Calculated properties

Crystal & System & Functional & Remark & Result \\
\hline
α-cristobalite SiO2(101) with 4.9 Si-H per nm² & etch step (*O)3SiH + HF(g) → (*O)3SiF + H2(g) (HF replacing H), computational cell spanning 1.63 nm² in the surface plane & r²SCAN+rVV10 & not checked against measurements & energy change on adsorption of the intact reactant (negative if bound) -0.35 eV; reaction energy ΔE$_{r}$ (free reactants → free products) -1.50 eV; energy change on forming the adsorbed products from the separated reactants -1.57 eV; E$_{des}$ of the gaseous product 0.06 eV \\
(2×1)-reconstructed Si(100) surface with each dimer atom capped by a single H & etch step (*Si)2(*SiH)SiH + HCl(g) → (*Si)2SiHCl + *SiH2 (HCl breaking the Si-Si dimer bond; doped with P; P in place of a subsurface Si, two bonds from the site), computational cell spanning 1.18 nm² in the surface plane & HSE06-D3(BJ)//r²SCAN+rVV10 & not checked against measurements; a state is metallic, and so sensitive to the k-mesh; its electronic state is in doubt & energy change on adsorption of the intact reactant (negative if bound) -0.18 eV \\
Si(110) with H termination away from the reaction site & reaction PH3(g) → PH2* + H* (dissociative adsorption; PH2 goes to the Si atom and H to the Ge atom) at two bonded surface atoms (bare Si and bare Ge), cell cross-section 1.25 nm² parallel to the surface & HSE06-D3(BJ)//r²SCAN+rVV10 with a ωB97M-V cluster correction & not checked against measurements & energy of adsorption before reaction, with negative values for bound states -1.09 eV; energy of the product relative to the separated reactants -2.06 eV \\